Q: What does TASK on r²SCAN geometries give for F-43m ZnTe containing 2.8×10²⁰ cm⁻³ of N_Te defects (1.56% of Te sites) (neutral dopants in a periodic supercell, lattice constants fixed at the undoped r2SCAN+rVV10 values, without SOC) (remark: not checked against measurements)?
A: The band velocity relative to the undoped band's (corrected for the array's band folding, at the Fermi surface) is 0.96, the spectral weight kept by the unfolded band (at the Fermi surface) is 96 %, the share of the band on N (at the Fermi surface) is 0.7 % and the share of the band on the replaced atom before doping (at the Fermi surface) is 1.3 %.

Q: What does r²SCAN-D4/SMD//B3LYP-D4 give for Si-O bond breaking by OH⁻(aq) in SiO2 modeled as a Si(OSiH3)F2-OSiH3 cluster (4 additional explicit water molecules, 1 M etchant, associative mechanism) (remark: this method missed its lab check)?
A: The Gibbs energy of the reactant complex relative to the separated reactants (25 °C) is 27.2 kJ/mol, the Gibbs energy of the first transition state relative to the separated reactants (Si-O forms and H transfer, 25 °C) is 29.2 kJ/mol, the Gibbs energy of the intermediate relative to the separated reactants (adduct, 25 °C) is -50.2 kJ/mol, the Gibbs energy of the second transition state relative to the separated reactants (Si-O breaks, 25 °C) is 6.9 kJ/mol and the Gibbs energy of the product complex relative to the separated reactants (25 °C) is -43.4 kJ/mol.

Q: What does r²SCAN+rVV10//rev-vdW-DF2 give for the reaction Ru(acac)2(CO)2* → Ru(CH3C(O)CHC(CH2)O)(acac)(CO)2* + H* on Ru(0001) precovered with 4.4 C2H5 per nm² (1.59 nm² cell, acac: acetylacetonate) (remark: the same calculation in rev-vdW-DF2 missed its lab check on clean surfaces' barriers; the layer rearranges into a higher form than its reference, and a lower one may exist; the search may have missed a lower arrangement of the layer; the top lies below the separated reactants or products)?
A: The activation barrier from the adsorbed reactant is -0.10 eV and the energy of the transition state less that on the clean surface, both relative to the gas is 1.47 eV.

Task: estimate the DFT-r2SCAN result for Ar solute at a Σ17 [001](410) symmetric tilt GB in fcc Cu (1 solute atom per 0.79 nm²) (remark: this method missed its lab check).
Answer: segregation energy from a substitutional site in bulk Cu (negative if bound) (most stable site) -2.01 eV

Task: estimate the HSE06 on r²SCAN geometries result for an O atom (bonded to 2 In and 1 Ga; 3.91 Å from the defect) at an O vacancy holding two H (charge +2; as one H on metal and a hydroxyl; the missing O was bonded to 1 In and 2 Ga; nearest metals Ga at 2.0 Å, Ga at 2.1 Å, In at 2.4 Å, In at 3.0 Å and Ga at 3.7 Å) in amorphous In-Ga oxide (In:Ga = 2:1) (remark: such values missed their lab check; a learned potential made the glass).
Answer: quadrupole coupling C_Q of ¹⁷O 5.95 MHz

Task: estimate the r²SCAN+rVV10 result for the etch step *TaF2 + *F → TaF3(g) (the Ta is an adatom, and takes F from the terrace) on Ta(110) with its terrace covered by 7.3 F per nm² (lateral cell area of 1.23 nm²) (remark: not checked against measurements).
Answer: reaction energy (to the adsorbed products, before desorption) 0.82 eV and reaction energy (to the adsorbed product in its lowest form found) 0.70 eV

Q: What does rev-vdW-DF2 give for OOH on EtCp-precovered Ir(111) (1.9 EtCp/nm²) (simulation cell of 1.61 nm² in the surface plane) (remark: an adsorbed state may be short-lived)?
A: The shortest bond from adsorbate O to surface Ir is 1.98 Å, the O-O bond length within the adsorbate is 1.47 Å and the O-H bond length within the adsorbate is 1.00 Å.

Task: estimate the DFT-HSE06 result for interstitial O in amorphous In-Zn oxide (In:Zn = 1:3) (mean over sites, Fermi level at the conduction band minimum, against ½O2) (remark: a learned potential made the glass; not checked against measurements, and a related check on crystals missed).
Answer: formation energy (charge -2) -0.30 eV

Q: What does DFT-PBEsol give for one zirconium atom adsorbed on a 1T-phase HfS2 monolayer (remark: the same calculation in r2SCAN+rVV10 missed its lab check on barriers)?
A: The hopping diffusion barrier in the easiest direction is 1.076 eV.

Task: estimate the DFT-HSE06 result for the Zn-Fe pair (Zn(Ga)–Fe(Ga)) in wurtzite gallium nitride (space group P63mc, #186) (charge -1, spin 5/2, about Cs symmetry, nucleus: Ga with 4 N at 1.91 to 1.96 Å, 3.19 Å from the atom with the most spin, mean of 2 alike) (remark: the isotropic part lacks core polarization).
Answer: principal ⁶⁹Ga hyperfine value (smallest in size) 4.64 MHz, principal ⁶⁹Ga hyperfine value (middle in size) 5.44 MHz and principal ⁶⁹Ga hyperfine value (largest in size) 7.64 MHz

Q: What does PBEsol on HSE06 geometries give for the Fe-C pair (Fe(Ga)–C(O)) in monoclinic gallium oxide (charge +1, spin 2, on the Ga site with 6 O at a mean 2.00 Å and the O site with 3 Ga at a mean 1.87 Å, about Cs symmetry, nucleus: Ga with 6 O at 1.93 to 2.08 Å, 3.08 Å from the atom with the most spin, mean of 2 alike) (remark: may be spin-contaminated; the isotropic part lacks core polarization)?
A: The isotropic ⁶⁹Ga hyperfine coupling a is 9.83 MHz and the axial ⁶⁹Ga hyperfine coupling b (A∥ = a + 2b) is 0.87 MHz.

Task: estimate the r²SCAN+rVV10 on rescaled rev-vdW-DF2 geometries result for a single Nb-for-Ir substitution 0.6 Å under the terminating Si plane of IrSi(011) (cell edges b₀ < a₀ < c₀) (remark: the same calculation in rev-vdW-DF2 missed its lab check on pure metals).
Answer: substitution energy (Nb taken from solid Nb, Ir returned to solid Ir) 1.10 eV and segregation energy (from the like site 3.5 Å deep, negative if this site is favored) 0.35 eV

Task: estimate the r²SCAN+rVV10 result for the reaction InMe3 → InMe2* + Me* (dissociative adsorption) on bare monoclinic ZrO2(-111) (1.33 nm² cell) (remark: charges from the smooth valence density).
Answer: total Bader charge of the atoms that came from the gas (with the products adsorbed) 0.14 e

Task: estimate the RPBE//rev-vdW-DF2 result for the reaction ScCp3* + H* → ScCp2* + CpH* on Al/Sc-terminated Al3Sc(111) precovered with 6.9 H per nm² (simulation cell of 2.03 nm² in the surface plane) (remark: the surface itself rearranges; the search may have missed a lower arrangement of the layer; a lower path, on which other bonds change too, may exist; only an estimate, as no saddle converged).
Answer: activation barrier from the separately adsorbed reactants 1.50 eV

Q: What does HSE06-D3(BJ)//r²SCAN+rVV10 with a ωB97M-V cluster correction give for the etch step (*O)2SiF2 + HF(g) + NH3(g) → (*O)SiF3 + *OH + NH3(g) (HF breaking the Si-O back bond, with NH3 as the proton's relay) on α-quartz SiO2(0001) with 9.7 F per nm² (1.44 nm² cell) (remark: not checked against measurements)?
A: The reaction energy (from the separated reactants to the separated products) is -0.01 eV and the reaction energy (from the separated reactants to the adsorbed products, before desorption) is -0.64 eV.

Task: estimate the optB88-vdW//rev-vdW-DF2 result for adsorbed SiCl3I on Co/Si-terminated CoSi2(110) (remark: the same calculation in rev-vdW-DF2 missed its lab check).
Answer: adsorption energy (negative if bound) -0.79 eV and formation energy (against HCl(g), SiH4(g), HI(g) and H2(g)) -3.88 eV

Task: estimate the rev-vdW-DF2 result for the AlCl-covered Al/Cu-terminated θ-CuAl2(101) surface (simulation cell of 1.41 nm² in the surface plane).
Answer: work function (7.1 per nm²) 5.42 eV, mean Bader charge per adsorbate (7.1 per nm²) 0.26 e, work function (8.5 per nm²) 5.34 eV, mean Bader charge per adsorbate (8.5 per nm²) 0.27 e, work function (9.9 per nm²) 5.35 eV and mean Bader charge per adsorbate (9.9 per nm²) 0.24 e

Q: What does finite-field PBEsol give for those unreacted Si-H bonds that were held in place (9 per cell) around the step SiH4(g) → SiH3* + H* (at two bonded surface atoms (bare Ge and bare Ge)) on otherwise H-terminated Si(110) (lateral cell size 1.3 nm²) (remark: not checked against measurements; the product may have lower forms; each bond is taken as a local mode)?
A: The summed infrared intensity of their stretches (after the step, field normal to the surface) is 55 km/mol.

Q: What does r²SCAN+rVV10 give for α-MoO3(010) (initially bare) after replacement of 3.1 O/nm² with 2 Cl per O (lateral cell area of 1.29 nm²) (remark: a rebuilt layer, which a real surface needn't reach; the slab may be too thin)?
A: The shift of the vacuum level from the unmodified surface (against the potential deep in the slab) is -0.71 eV.

Task: estimate the r²SCAN ΔSCF on HSE06 geometries result for an added O atom (bonded to 2 Si at 1.59 to 1.66 Å with an angle of 124°; 0.8 Å into the amorphous SiO2 from the interface) at interstitial O (charge -2; 0.8 Å into the amorphous SiO2 from the interface) in a stack of SiO2/Si3N4 (remark: atoms' shifts narrowly missed their lab check; one small model of the interface; atoms move off their sites).
Answer: core-level O 1s binding-energy shift (relative to the mean line inside the amorphous SiO2 without the defect) -2.42 eV

Q: What does PBEsol ΔSCF on r²SCAN+rVV10 geometries give for a C atom (bonded to H and 2 C; one of 5 alike) of intact adsorbed aniline on fluorine-terminated m-HfO2(001) with a bridging F density of 7.6 nm⁻² (θ = 0.95 nm⁻²) (remark: not checked against measurements; one of several forms of this termination; the surface is metastable, as it has a lower form)?
A: The core-level C 1s binding-energy shift (relative to C bonded to H and 2 C in gaseous aniline, a mean over 5 such atoms) is 0.18 eV.

Task: estimate the DFT-HSE06 result for the Co interstitial (Co(i)) in zinc-blende gallium arsenide (space group F-43m, #216) (charge +1, spin 1, about Td symmetry, nucleus: Ga with 4 As at 2.45 to 2.47 Å, 4.71 Å from the atom with the most spin, mean of 12 alike) (remark: the isotropic part lacks core polarization).
Answer: isotropic ⁶⁹Ga hyperfine coupling a 10.3 MHz and axial ⁶⁹Ga hyperfine coupling b (A∥ = a + 2b) 0.72 MHz

Q: What does B3LYP-D4/C-PCM with no outer waters give for the [Mo(C6H6O7)(OH)2(H2O)] species in an aqueous medium (distorted octahedral, triplet, ligand bound by 1 alcohol OH and 2 carboxyl O, protonated at carboxyl O and coordinated alcohol O; ligand, in any protonation state: citrate)?
A: The O-H bond length of the most positive H is 0.973 Å, the zero-point energy is 480.2 kJ/mol and the coordination number of Mo is 6.

Task: estimate the DFT-HSE06 result for the C-B pair (C(i)–B(C)) in cubic diamond (carbon) (lowest-energy configuration for each charge state).
Answer: transition level above the valence band top at a hydrostatic volume change of -1.5% (+1/0) 1.243 eV, transition level above the valence band top at a hydrostatic volume change of +1.5% (+1/0) 1.203 eV, transition level above the valence band top at -2% biaxial strain in the (001) plane in the most favourable orientation (+1/0) 1.100 eV, transition level above the valence band top at +2% biaxial strain in the (001) plane in the most favourable orientation (+1/0) 0.844 eV, transition level above the valence band top at -1% strain under uniaxial stress along [110] in the most favourable orientation (+1/0) 1.210 eV and transition level above the valence band top at +1% strain under uniaxial stress along [110] in the most favourable orientation (+1/0) 1.017 eV